Calculated properties

Formula  Case  Method  Remark  Distance from Hf to its nearest bonded O neighbour [Å]  max. Hf-O bond distance [Å]  Hf–F bond length to the adsorbate [Å]
amorphous HfO2 with 6.7 F per nm²  surface Hf atom (bonded to 7 O, and to F of the adsorbate; 4.5 Å below the adsorbate-free surface's top heavy atom) beside reacted ClF3 (split into ClF2 (on Hf) and F (on Hf)), coverage 0.84 per nm²  r2SCAN+rVV10  one small patch, and a learned potential made the glass; the surface is metastable, as it has a lower form; other products may be lower  2.02  2.41  2.20